Simulation summary

Calculations on TiVO4 [I-4m2] (-1.2% uniaxial strain along [001]) with PBE yield a ⟨ε⊥⟩ of 0.332 %.